First-principles data

PBE predicts that Be2SeS [P-4m2] has a frequency of the highest optical mode at Γ in the computed cell of 632.1 cm-1 and a formation energy referenced to the F-43m phases of BeSe and BeS of 16.15 meV per atom.